First-principles data

| formula | symmetry | case | functional | remark | result |
|---|---|---|---|---|---|
| Mn$_3$Te$_4$Zn | I$\bar{4}$2m | - | r2SCAN+rVV10 | - | E$_{form}$ -0.5 eV atom⁻¹ |
| BaF$_7$FeNi | Imma | - | DFT (PBE) | - | E$_{form}$ -2.6 eV atom⁻¹ |
| Se$_3$SnZr | R$\bar{3}$ | - | HSE06+D3 | - | V/N 26 Å3/atom |
| Li2CrO3 | P6122 | double counting: following, kelvin: 600 | PBEsol+DMFT at 600 K, paramagnetic | - | E$_g$ (DMFT, paramagnetic) 1.4 eV; largest long-lived local moment of the paramagnet along a single axis from dynamical mean-field theory 1.9 Bohr magnetons; highest DMFT-calculated instantaneous local moment along the quantization axis 2.31 Bohr magnetons |
| PX-phase O$_3$PbTi | - | - | DFT (PBE) | - | computed E$_g$^dir 2.42 eV |
| Fe3Sn2Sb | P6/mmm | - | DFT (PBE) | - | highest magnetic moment on any atom 2.23 Bohr magnetons; μ_0M_s 0.00 T; magnitude of the spin polarisation of the Fermi-level density of states 0.0 %; lowest energy among non-FM spin configurations, referenced to FM -2 meV per magnetic atom |
| Ba$_3$HfNb$_2$O$_9$ | P$\bar{3}$m1 | - | r2SCAN meta-GGA | - | V/N 14 Å3/atom |
| CdCl$_6$Cs$_2$Pd | I4/mmm | - | r2SCAN+rVV10 | - | ρ$_{calc}$ 4.12 g/cm3; ΔE vs. competing phases 32 meV atom⁻¹; crystal binding energy relative to isolated atoms 3.13 eV atom⁻¹ |
| MgN$_2$Si | Pmc2$_1$ | - | HSE06 hybrid DFT | - | total magnetic moment per atom 0.0 Bohr magnetons per atom |
| RhTeY | Pnma | spin-paired calculation | DFT (PBE) | - | E$_{form}$ -1.0 eV atom⁻¹ |
| K$_2$Mo$_3$O$_{12}$Sr$_2$ | P1 | - | r2SCAN meta-GGA | - | shear modulus μ 13.7 GPa; elastic modulus 35 GPa |
| IrRuVZn | P4/nmm | - | r2SCAN meta-GGA | - | E$_{form}$ -0.4 eV atom⁻¹ |
| CaI$_6$Y$_2$ | C2/m | - | r2SCAN meta-GGA | the magnetic order is undecided | total magnetic moment per atom 0.2 Bohr magnetons per atom |
| BaIr6P2 | P4/mmm | - | r2SCAN meta-GGA | - | total magnetic moment per atom 0.0 Bohr magnetons per atom |
| matlockite ClFPb | - | - | PBE0 | - | total magnetic moment per atom 0.0 Bohr magnetons per atom |
| LuAsO4 | P2/c | - | HSE06 hybrid DFT | - | E$_{form}$ -2.3 eV atom⁻¹ |